DFT results

At the transition-state theory with Eckart tunneling on CCSD(T)//ωB97X-D3(BJ) level, the formation of Ru(NH₂)₂(CO)₃ from Ru(CO)₃ and N₂H₄ by gas-phase oxidative addition (remark: the same calculation in ωB97M-V missed its lab check on rates; spin-contaminated; a lower saddle may exist; may be far slower at low pressure; its basis overbinds saddles with such heavy atoms, so the barrier is probably too low) shows a log10 of the high-pressure-limit rate constant (cm³ molecule⁻¹ s⁻¹) at 100 °C of -11.6, a log10 of the high-pressure-limit rate constant (cm³ molecule⁻¹ s⁻¹) at 200 °C of -12.3, a log10 of the high-pressure-limit rate constant (cm³ molecule⁻¹ s⁻¹) at 300 °C of -12.7 and a log10 of the high-pressure-limit rate constant (cm³ molecule⁻¹ s⁻¹) at 400 °C of -12.9. According to transition-state theory with Eckart tunneling on CCSD(T)//ωB97X-D3(BJ), the gas-phase addition MoO2Br2 + N2H4 → MoO(NH2NH)(OH)Br2 (remark: not checked against measurements; may be far slower at low pressure; its basis overbinds saddles with such heavy atoms, so the barrier is probably too low) has a log10 of the high-pressure-limit rate constant (cm³ molecule⁻¹ s⁻¹) at 100 °C of -23.5, a log10 of the high-pressure-limit rate constant (cm³ molecule⁻¹ s⁻¹) at 200 °C of -21.8, a log10 of the high-pressure-limit rate constant (cm³ molecule⁻¹ s⁻¹) at 300 °C of -20.7 and a log10 of the high-pressure-limit rate constant (cm³ molecule⁻¹ s⁻¹) at 400 °C of -19.8. According to transition-state theory with Eckart tunneling on PW6B95-D3(BJ)//ωB97X-D3(BJ), the gas-phase ligand exchange IrCp(CO)2 + AlCl3 → IrCl(CO)2 + AlCpCl2 (remark: not checked against measurements; in ωB97M-V at 300 °C it's limited by the products' separation, so only an upper bound; one step's saddle wasn't found in DFT; the pair may be trapped as a complex) has a log10 of the high-pressure-limit rate constant (cm³ molecule⁻¹ s⁻¹) at 100 °C of -27.5, a log10 of the high-pressure-limit rate constant (cm³ molecule⁻¹ s⁻¹) at 200 °C of -23.3, a log10 of the high-pressure-limit rate constant (cm³ molecule⁻¹ s⁻¹) at 300 °C of -20.6 and a log10 of the high-pressure-limit rate constant (cm³ molecule⁻¹ s⁻¹) at 400 °C of -18.7. At the transition-state theory with Eckart tunneling on ωB97M-V//ωB97X-D3(BJ) level, the gas-phase protolysis TaCl5 + CH3CH(CH3)OH → Ta(CH3CH(CH3)O)Cl4 + HCl (remark: this method missed its lab check on rates; overstated, as the saddle lies below the reactants) shows a log10 of the high-pressure-limit rate constant (cm³ molecule⁻¹ s⁻¹) at 100 °C of -12.9, a log10 of the high-pressure-limit rate constant (cm³ molecule⁻¹ s⁻¹) at 200 °C of -13.4, a log10 of the high-pressure-limit rate constant (cm³ molecule⁻¹ s⁻¹) at 300 °C of -13.7 and a log10 of the high-pressure-limit rate constant (cm³ molecule⁻¹ s⁻¹) at 400 °C of -13.9. At the transition-state theory with Eckart tunneling on ωB97M-V//ωB97X-D3(BJ) level, the gas-phase protolysis Ni(CH2CHCH2)Cp + HI → NiCpI + CH3CHCH2 (remark: this method missed its lab check on rates; needs a change of spin, so may be far slower) shows a log₁₀ k∞ at 100 °C (triplet PES, k∞ in cm³ molec⁻¹ s⁻¹) of -20.4, a log₁₀ k∞ at 200 °C (triplet PES, k∞ in cm³ molec⁻¹ s⁻¹) of -18.5, a log₁₀ k∞ at 300 °C (triplet PES, k∞ in cm³ molec⁻¹ s⁻¹) of -17.2 and a log₁₀ k∞ at 400 °C (triplet PES, k∞ in cm³ molec⁻¹ s⁻¹) of -16.3. At the transition-state theory with Eckart tunneling on PW6B95-D3(BJ)//ωB97X-D3(BJ) level, MoOF₄ + AlH₃ → MoH(O)F₃ + AlH₂F (gas-phase ligand exchange) (remark: not checked against measurements; in ωB97M-V at 300 °C it's limited by collisions, so only an upper bound; overstated, as the saddle lies below the reactants; the pair may be trapped as a complex) shows a log10 of the high-pressure-limit rate constant (cm³ molecule⁻¹ s⁻¹) at 100 °C of -9.4, a log10 of the high-pressure-limit rate constant (cm³ molecule⁻¹ s⁻¹) at 200 °C of -9.3, a log10 of the high-pressure-limit rate constant (cm³ molecule⁻¹ s⁻¹) at 300 °C of -9.3 and a log10 of the high-pressure-limit rate constant (cm³ molecule⁻¹ s⁻¹) at 400 °C of -9.2. At the transition-state theory with Eckart tunneling on ωB97M-V//ωB97X-D3(BJ) level, the reaction of WCl₅ with SiH₄ to form W(SiH₃)Cl₄ and HCl in the gas phase (remark: not checked against measurements; strong spin-orbit coupling is left out) shows a log10 of the high-pressure-limit rate constant (cm³ molecule⁻¹ s⁻¹) at 100 °C of -29.1, a log10 of the high-pressure-limit rate constant (cm³ molecule⁻¹ s⁻¹) at 200 °C of -25.6, a log10 of the high-pressure-limit rate constant (cm³ molecule⁻¹ s⁻¹) at 300 °C of -23.3 and a log10 of the high-pressure-limit rate constant (cm³ molecule⁻¹ s⁻¹) at 400 °C of -21.7. At the transition-state theory with Eckart tunneling on ωB97M-V//ωB97X-D3(BJ) level, the formation of CoHCl(CO)₃ from Co(CO)₃ and HCl by gas-phase oxidative addition (remark: this method missed its lab check on rates; overstated, as the saddle lies below the reactants; may be far slower at low pressure) shows a log10 of the high-pressure-limit rate constant (cm³ molecule⁻¹ s⁻¹) at 100 °C of -11.5, a log10 of the high-pressure-limit rate constant (cm³ molecule⁻¹ s⁻¹) at 200 °C of -11.6, a log10 of the high-pressure-limit rate constant (cm³ molecule⁻¹ s⁻¹) at 300 °C of -11.6 and a log10 of the high-pressure-limit rate constant (cm³ molecule⁻¹ s⁻¹) at 400 °C of -11.6.